DFT results

formula & system & theory & remark & C_Q (e²qQ/h) of ¹¹⁵In [MHz] \\
\hline
a-InGaZnO$_{4}$ cooled at a rate of 3 × 10¹² K/s & In atom (bonded to 5 O; 3.62 Å from the defect) at an O vacancy (charge +2; the missing O was bonded to 1 Ga and 2 Zn; nearest metals Ga at 2.0 Å, Zn at 2.1 Å, Zn at 2.7 Å, Ga at 3.1 Å and Ga at 3.1 Å) & LAK on r2SCAN geometries & such values missed their lab check, which had only other elements; a learned potential made the glass; the structure isn't a minimum in HSE06; includes a lasting rearrangement of the glass & -285 \\